Simulation summary

compound; symmetry; case; functional; lowest ω_opt(Γ) (< 0 if imaginary) [cm-1]
kesterite copper cadmium germanium sulfide; -; -; rev-vdW-DF2; 51.59
Rb2Cu2TeSe; Amm2; -; MACE-MPA-0 (machine-learned potential); 19.08
Ga2AlB2Sb5; R3m; -; DFT-r2SCAN; 37.79
titanium palladium germanide TiPdGe; F-43m; -0.75% biaxial strain in the (110) plane; PET-OMat-S (machine-learned potential); 202.6